Computed values

According to DFT (PBEsol), HfPd$_{2}$Ag$_{3}$ (#123) has a magnetic moment of 0.0 μB per atom.
At the r2SCAN+rVV10 level, TlCuZrSe$_{3}$ (#63) shows an atomic volume of 23 A^3/atom.
At the r2SCAN+U level, ordered W$_{0.5}$Mo$_{0.5}$O$_{2}$ (#65) shows a shear modulus of 100 GPa and a Young's modulus (Y) of 262 GPa.
At the r2SCAN meta-GGA level, magnetite (Fe$_{3}$O$_{4}$) (#227) shows a ΔH$_{f}$ of -1.6 eV atom⁻¹. Experimentally, it has a formation enthalpy of -1118.4 kJ/mol.
According to G₀W₀@r2SCAN, Mg$_{3}$VO$_{4}$ (#221) (start: r²SCAN) has a G₀W₀(r²SCAN) bandgap of 2.97 eV, a smallest same-spin direct gap from G0W0 on top of r²SCAN of 3.47 eV, a CBM spin splitting (G0W0, r²SCAN starting point) of 0.00 eV and a spin splitting ΔE$_{VBM}$ (G₀W₀/r²SCAN) of 0.00 eV.
At the r2SCAN+U level, LiFe$_{2}$CrRh$_{2}$O$_{8}$ (#96) shows an atomic volume of 10 A^3/atom.
At the Meep, on PBEsol with the gap of HSE06 level, delafossite AgRhO$_{2}$ (gap: HSE06, wavelength: 248, period: 100, width: 30, height: 150) shows a wire-grid PER at 248 nm of 49.1 dB and a transmittance of the wire-grid polariser at a wavelength of 248 nm of 39 %.
According to r2SCAN meta-GGA, MgAl$_{2}$Ti$_{3}$O$_{10}$ (#38) has a magnetic moment of 0.0 μB per atom.
According to r2SCAN meta-GGA, GdAu$_{3}$O$_{6}$ (#148) has an atomic volume of 13 A^3/atom.
At the r2SCAN meta-GGA level, KHg2AlTe4 (P3121) (temperature: 300) shows a r2SCAN BTE lattice thermal conductivity along c at 300 K of 0.16 W m-1 K-1.
At the r2SCAN meta-GGA level, TlBaVO$_{4}$ (#62) shows a density of 6.21 g cm⁻³, an energy relative to competing phases of -4 meV per atom and an atomization energy per atom of 5.47 eV atom⁻¹.
At the r2SCAN meta-GGA level, Be$_{5}$NiTe$_{6}$ (#131) shows an atomic volume of 23 A^3/atom.